When a Hf5MoRu4(110) slab (space group P4/mmm) (film thickness 9.1 Å) is calculated with r2SCAN, the E_surf is 2.5 J/m2.
We ran r2SCAN on the (100) surface of ZnIn2GeN4 (space group I-42m) (7.1 Å film) and found that its WF is 5.9 eV.